First-principles data

crystal, symmetry, case, method, DOS near E_F (about ±0.4 eV) [states/eV per atom]
rhombohedral Nb₇Co₆, R3̄m, +1% equibiaxial strain in (0001), DFT (PBE), 1.060